Computed values

Al5Ir4Ta (P4/mmm), In-on-Al substitution (site 2 of 3), sublattice concentration 1/20 | DFT-LDA | mean density of states in a window of roughly ±0.4 eV centred on E_F: 0.287 states/eV per atom